Simulation summary

I transfer to the surface (SiH2I2* → SiH2I* + I*) on the Si-terminated (112) slab of tetragonal WSi2 with a preadsorbed O layer of 12.9 atoms nm⁻², slab cell with a surface area of 1.24 nm²
functional: r2SCAN+rVV10//rev-vdW-DF2
remark: not checked against measurements; the surface itself rearranges; it may split as it lands; may include a further rebuilding of the surface
reaction energy with each species adsorbed separately: -0.03 eV

breakup of surface-bound SiBr2N(CH3)2 into surface-bound SiBrN(CH3)2 and Br fragments on (021)-oriented, Si-terminated C49 TiSi2 (crystal axes chosen so that a < c < b)
functional: rev-vdW-DF2
remark: not checked against measurements
reaction energy with each species adsorbed separately: -0.73 eV

amorphous Zn2SiO4, reaction Zn-O + HF → Zn-F + H-O of one molecule with one Zn-O bond, at one 2.04 Å bond picked for a low transition state, with the attacked Zn bonded to 5 O, and the leaving O to 1 Si and 2 Zn at angles of 104° and 125° to the bond
functional: r2SCAN on r2SCAN+rVV10 geometries
remark: the same calculation in r2SCAN+rVV10 missed its lab check on reaction energies; a learned potential made the glass; other bonds change too; the search is unsure in glasses with a metal; the molecule falls apart with no barrier
energy change on reaction, starting from the free gas and the gas-free glass (negative when favoured): -0.87 eV

the reaction N2H4* + Cl* → NH2NH* + HCl* on Ru(0001) precovered with 5.9 Cl per nm², 1.02 nm² cell
functional: optB88-vdW//rev-vdW-DF2
remark: not checked against measurements
reaction energy with each species adsorbed separately: 1.00 eV

reaction Al(N(CH3)2)Cl* → AlCl* + N(CH3)2* on Al/Cu-terminated η2-CuAl(001) (axes b < c < a)
functional: optB88-vdW//rev-vdW-DF2
remark: this method puts whole depositions too far uphill
reaction energy with each species adsorbed separately: 0.57 eV

amorphous SiOCN with 11% H (modelled as Si40O40N18C10H14), reaction Si-O + HCl → Si-Cl + H-O of one molecule with one Si-O bond, lowest found in a search over such bonds
functional: rev-vdW-DF2 on r2SCAN+rVV10 geometries
remark: the same calculation in r2SCAN+rVV10 missed its lab check on reaction energies; the glass is a bond-switching model
energy change on reaction, starting from the free gas and the gas-free glass (negative when favoured): -0.31 eV

Cl/Si(111), reaction BH3(g) + Cl* → BH2* + HCl(g) (exchange with a surface group; the two bonds swap partners) at a surface Si atom, in-plane supercell area 1.15 nm²
functional: HSE06-D3(BJ)//r2SCAN+rVV10
remark: not checked against measurements
reaction energy with both reactants and products at infinite separation: 0.65 eV

HfSi(210) surface reaction CH2CH* → C2H2* + H* (Si-terminated slab, cell edges b < c < a)
functional: rev-vdW-DF2
remark: not checked against measurements
reaction energy with each species adsorbed separately: 0.24 eV

amorphous Ga2O3 network, reaction Ga-O + HBr → Ga-Br + H-O of one molecule with one Ga-O bond, single reaction site picked for a low TS: breaking bond 1.96 Å, first shell of attacked Ga 5 O, first shell of leaving O 3 Ga, angles to the bond at leaving atom 95° and 106°
functional: r2SCAN on r2SCAN+rVV10 geometries
remark: the same calculation in r2SCAN+rVV10 missed its lab check on reaction energies; a learned potential made the glass; other bonds change too; the search is unsure in glasses with a metal; the molecule falls apart with no barrier; includes a lasting rearrangement of the glass
energy change on reaction, starting from the free gas and the gas-free glass (negative when favoured): -0.42 eV

the reaction NH3* + Br* → NH2* + HBr* on Mo/Si-terminated tetragonal MoSi2(110)
functional: optB88-vdW//rev-vdW-DF2
remark: not checked against measurements
reaction energy with each species adsorbed separately: 1.36 eV

Si(CH3)3(N(C(CH3)(NCH3))(CH3))* → Si(CH3)2(N(C(CH3)(NCH3))(CH3))* + CH3* over Co(0001)
functional: optB88-vdW//rev-vdW-DF2
remark: not checked against measurements
reaction energy with each species adsorbed separately: -0.66 eV

amorphous Al3O3N network, reaction Al-N + HCl → Al-Cl + H-N of one molecule with one Al-N bond, lowest among the bonds of this kind examined
functional: rev-vdW-DF2 on r2SCAN+rVV10 geometries
remark: the same calculation in r2SCAN+rVV10 missed its lab check on reaction energies; a learned potential made the glass; the search is unsure in glasses with a metal; includes a lasting rearrangement of the glass
energy change on reaction, starting from the free gas and the gas-free glass (negative when favoured): 0.09 eV